DFT results

At the B3LYP level, Cs4RbCuSb2 (space group R-3m, rhombohedral) (-1% uniaxial strain along [1-100]) shows a theoretical lowest direct band-gap energy E_dir of 1.904 eV.
At the HSE level, InGa3Al3As7 (space group R3m) shows a theoretical lowest direct band-gap energy E_dir of 1.238 eV.
According to DD-RSH-CAM, Tl2SCl4Br2 (space group I4/mmm, tetragonal) (on the lattice of Cs2SCl4Br2) has a theoretical lowest direct band-gap energy E_dir of 3.897 eV.
At the r²SCAN level, In3GaPAs3 (space group Cm, monoclinic) shows a theoretical lowest direct band-gap energy E_dir of 0.300 eV.
At the HSE06+D3 level, PtSeS (space group Pm) (Pm order with 46% unlike pairs) shows a theoretical lowest direct band-gap energy E_dir of 1.457 eV and a relative energy vs. the P2/m ordering with 67% heteroatomic pairs of 5.926 meV/atom.
According to WC, SnBi4S7 (space group Cm) (-4.5% uniaxial strain along [100], other dimensions held) has a theoretical lowest direct band-gap energy E_dir of 0.332 eV.
At the GW (G0W0 from PBEsol) level, SnZnSSe (space group P3m1, trigonal) (+3% biaxial strain in the (0001) plane, other dimensions held) shows a theoretical lowest direct band-gap energy E_dir of 1.227 eV.
According to HSEsol, SiCl3 (space group R-3, rhombohedral) (at 1.5 GPa) has a theoretical lowest direct band-gap energy E_dir of 6.357 eV and an optical transition energy (median) of 11.00 eV.
According to GGA-PBEsol, Zn3TlInSe6 (space group R3, rhombohedral) has a theoretical lowest direct band-gap energy E_dir of 0.371 eV.
According to PBEsol+D3(BJ), C8H6N2O2Se4 (space group P-1) (on the lattice of C8H6N2O2S4) has a theoretical lowest direct band-gap energy E_dir of 0.558 eV.
According to HSE06+D3, carbon diselenide (CSe2) (space group Pbcn, orthorhombic) has a theoretical lowest direct band-gap energy E_dir of 3.171 eV and an orientationally averaged effective hole mass (harmonic average) of 0.959 m_0.
At the HSE level, BaSrZrS4 (space group I4mm, tetragonal) shows a theoretical lowest direct band-gap energy E_dir of 1.532 eV.